Simulation summary

MgO(100) (clean surface), surface Mg atom (bonded to 5 O; 2.2 Å below the adsorbate-free surface's top heavy atom) beside intact adsorbed TiCl4, coverage 0.71 per nm²
functional: HSE06 ΔSCF on r²SCAN+rVV10 geometries
remark: its lab check passed, but had no case like this; a bond of the surface opens
Mg 2p3/2 BE shift from the substrate signal: 0.49 eV